First-principles data

- RbOs2S6 [#227]: GGA-PBEsol N(E) within ~0.4 eV of E_F 0.953 states/eV per atom